1. ZnTi4SiC2 (P-6m2, No. 187): PET-OMat-S (machine-learned potential) elastic constant C44 73.50 GPa, Poisson's ratio (Hill average) 0.238, longitudinal speed of sound in a polycrystal 7.240 km/s, transverse speed of sound in a polycrystal 4.246 km/s, elastic Debye temperature 589.8 K